Simulation summary

* ZrSnS₃Se [#156]: SevenNet-l3i5+D3(BJ) (machine-learned potential) formation energy -1.00 eV/atom
* Bi2Se2Te, sheet, two layers, parallel, Se over Se: PBE+D3(BJ) lattice constant a 4.194 Å, mean distance to the nearest neighbour 2.939 Å, height between the outermost atoms 18.14 Å, spacing of the two layers' centres 10.82 Å
* ordered Mo₀.₅W₀.₅GeSi [#38], 1 + 1 superlattice: DFT (PBEsol) density 9.444 g/cm³, mean distance to the nearest neighbour 2.621 Å, lattice constant a 4.598 Å, lattice constant b 4.597 Å, lattice constant c 8.006 Å, mean distance from Mo to its 10 nearest neighbours 2.655 Å
* Zn₂PI, atomically thin sheet, two layers, parallel, I over I: PBE+D3(BJ) (remark: doubtful) electron affinity 3.71 eV
* BInP₂ [#115]: DFT (PBE) elastic constant C44 67.28 GPa, highest zone-centre vibration of the computed cell 627.9 cm⁻¹, Poisson's ratio (Hill average) 0.252, Vickers hardness (empirical estimate) 8.328 GPa, longitudinal speed of sound in a polycrystal 6.213 km/s, transverse speed of sound in a polycrystal 3.578 km/s
* Ti₄CN₃ [#65]: DFT-LDA density of states within about 0.4 eV of the Fermi level 0.358 states/eV per atom
* Ag₂CoSn [#6]: DFT (PBEsol) volume 16.4 Å³/atom
* CoNiCu₂ [#99]: DFT (PBE) lattice constant a 2.520 Å, lattice constant c 7.191 Å, density 8.895 g/cm³, mean distance to the nearest neighbour 2.482 Å, mean distance from Ni to its 12 nearest neighbours 2.504 Å
* B3 AlAs: GFN1-xTB (tight binding) Vickers hardness (empirical estimate) 4.141 GPa, longitudinal speed of sound in a polycrystal 5.147 km/s, transverse speed of sound in a polycrystal 2.652 km/s, elastic Debye temperature 317.0 K [expt.: Vickers hardness 5 GPa (zincblende), longitudinal speed of sound 5.7 km/s (approximate, derived from GaAs/AlAs superlattice line frequencies with elastic model, along growth axis, Raman folded acoustic phonons), Debye temperature 417 K (cubic, 300 K)]
* ordered Cd₀.₅Hg₀.₅S₀.₅Te₀.₂₅Se₀.₂₅ [#6], 1 + 1 superlattice: DFT (PBE) formation energy -0.35 eV/atom
* MoSe₂, atomically thin sheet, two layers, turned 180°, Se over Mo: DFT-LDA binding energy of the two layers 0.222 J/m²
* BiSbSTe₂, atomically thin sheet, two layers, parallel, Te over Sb: DFT-LDA (remark: doubtful) ionization potential 6.23 eV
* TiVMo₂N₄ [#187], 2 + 2 superlattice: DFT (PBEsol) calculated band gap 0.00 eV
* Ta₂Nb₄C₃N₃ [#7], 2 + 2 superlattice: MACE-MPA-0 (machine-learned potential) shear modulus (Hill average) 111.8 GPa, Young's modulus (Hill average) 300.7 GPa
* InSe, atomically thin sheet, two layers, parallel, Se over In: PBE+D3(BJ) ionization potential 5.64 eV
* CoPt₂Ni₂ [#160]: DFT (PBEsol) lattice constant a 2.641 Å, lattice constant c 31.24 Å, density 14.95 g/cm³, mean distance to the nearest neighbour 2.537 Å, mean distance from Pt to its 12 nearest neighbours 2.632 Å